DFT results

Mn3Co2PtRu2 [#42]
functional: DFT-PBEsol
remark: not the ground state
formation enthalpy: 0.0 eV atom⁻¹

Li2MnSnSe4 [#82]
functional: DFT-PBEsol
formation enthalpy: -0.7 eV atom⁻¹

Lu3S4 [#12]
functional: PET-OMat-S (machine-learned potential)
formation enthalpy: -2.1 eV atom⁻¹

Mn2RuGaN [#123]
functional: WC
remark: doubtful: it includes the strain energy of another functional's geometry
formation enthalpy: -0.3 eV atom⁻¹

Ag2AlGaS2Te2 [#5]
functional: PET-MAD-S 1.6 (machine-learned potential)
formation enthalpy: -0.6 eV atom⁻¹

CoCu6 [R-3m]
functional: DFT-PBEsol
formation enthalpy: 0.0 eV atom⁻¹

Hf2ZrSnS8 [C2/m]
functional: r²SCAN+D3(BJ)
formation enthalpy: -1.5 eV atom⁻¹

Ca2LaNbO6 [#12]
functional: WC
remark: doubtful: it includes the strain energy of another functional's geometry
formation enthalpy: -3.1 eV atom⁻¹

CaTiPb2O6 [F-43m]
functional: hybrid DFT (HSE06)
formation enthalpy: -2.0 eV atom⁻¹

LaGaH6 [#166]
functional: DFT (r2SCAN)
formation enthalpy: -0.2 eV atom⁻¹

BaCu2P2 [#139]
functional: DFT-PBEsol
formation enthalpy: -0.6 eV atom⁻¹

MnNi7 [R-3m]
functional: DFT-PBEsol
formation enthalpy: 0.0 eV atom⁻¹

K2FeSe2 [#72]
functional: DFT (r2SCAN)
formation enthalpy: -1.1 eV atom⁻¹

BaAl2TiO6 [P4/mmm]
functional: DFT-PBEsol
formation enthalpy: -2.7 eV atom⁻¹

PbMgSe2 [#8]
functional: DFT (r2SCAN)
formation enthalpy: -1.0 eV atom⁻¹

MgCdO2 [#123]
functional: RPA@r²SCAN
formation enthalpy: -2.0 eV atom⁻¹

CeCoNiSb2 [#129]
functional: SevenNet-l3i5 (machine-learned potential)
formation enthalpy: -0.6 eV atom⁻¹

LaRhNiSnSb [#129]
functional: DFT-PBEsol
formation enthalpy: -0.8 eV atom⁻¹

PtAgIr6 [P4/mmm]
functional: optB88-vdW
formation enthalpy: 0.3 eV atom⁻¹

ZnCu4In [F-43m]
functional: DFT-PBEsol
formation enthalpy: 0.0 eV atom⁻¹

Sc2CoGaGe [C2/m]
functional: r²SCAN+rVV10
remark: doubtful: it includes the strain energy of another functional's geometry
formation enthalpy: -0.7 eV atom⁻¹

Ta2WTiSe8 [#187]
functional: HSE06+D3(BJ)
remark: doubtful: it includes the strain energy of another functional's geometry
formation enthalpy: -0.9 eV atom⁻¹

Hf5S3Se6Te [#156]
functional: rev-vdW-DF2
formation enthalpy: -1.4 eV atom⁻¹

Mo2Ir3Zn [P4/mmm]
functional: DFT (LDA)
remark: doubtful: it includes the strain energy of another functional's geometry
formation enthalpy: -0.3 eV atom⁻¹